First-principles data

trigonal NaLiBe2Bi2 in P-3m1, No. 164 by r2SCAN meta-GGA (remark: without LO-TO splitting) => top optical phonon 431 cm-1
tetragonal NbTiC2 in P4/mmm, No. 123, fixed ZrTiC2 cell by r2SCAN+D3(BJ)-ATM => density of states within about 0.2 eV of the Fermi level 0.334 states/eV per atom, mean Fermi velocity 6.251 10⁵ m/s, Drude plasma energy (mean over directions) 5.719 eV, Drude plasma energy (in the basal plane) 5.654 eV, Drude plasma energy (along c) 5.847 eV, resistivity times mean free path, ρλ (mean over directions) 10.20 10⁻¹⁶ Ω m²
monoclinic In2Si2Te3S3 in Cm, No. 8 by rVV10 => bulk modulus 30 GPa
tetragonal LiLa2AuO2Se2 in P-4m2, No. 115, +1.6% (001) biaxial strain by DFT (PBEsol) (remark: doubtful) => mean electronic relative permittivity 7.951, long-wavelength refractive index (mean over directions) 2.820
beta-PbO in Pbcm by HSE06 hybrid DFT => theoretical band gap 2.95 eV; vs measured: band gap = 2.67 eV (orthorhombic, 300 K, indirect)
CaF2 in Pnma by DFT (PBEsol) => energy relative to the fluorite structure 41.83 meV/atom
ScYN2 in P-3m1 by evGW@r2SCAN => theoretical smallest direct gap 1.439 eV
Ba2LaTaSe6 in R-3 by r2SCAN meta-GGA => mean electron mass 0.43 m_e
Cd2HgZnS4 in R3m, +2% uniaxial strain along [1-100] by r2SCAN meta-GGA => energy relative to the unstrained cell 1.559 meV/atom, uniaxial stress, positive in tension 1.056 GPa
delta-Pd2Al3 in P-3m1, No. 164, P = 3 GPa by r2SCAN+SOC => volume 15.6 Å³/atom
cubic HfMnPdRh in F-43m, No. 216 by DFT-LDA => energy of formation -0.38 eV/atom
rhombohedral TlPbI3 in R-3, No. 148 by PET-OMat-S (machine-learned potential) => lowest optical phonon at the zone centre (negative if imaginary) 20.92 cm⁻¹
orthorhombic Ta3Nb3Ir2 in Pmm2, No. 25 by DFT (PBEsol) => volume 16.7 Å³/atom
monoclinic CaSbO2Cl in P21/m, No. 11, +1% (001) biaxial strain by r2SCAN meta-GGA => volume 19.4 Å³/atom
Zn3CoN in P4/mmm, +2% uniaxial strain along [001] by SevenNet-0 (machine-learned potential) => lowest optical phonon at the zone centre (negative if imaginary) -43.56 cm⁻¹
trigonal BaMg2P2O8 in P-3, No. 147 by DFT (PBEsol) => shear modulus (Hill average) 24.63 GPa, Young's modulus (Hill average) 66.47 GPa, elastic constant C11 113.1 GPa, elastic constant C12 57.66 GPa, elastic constant C13 54.49 GPa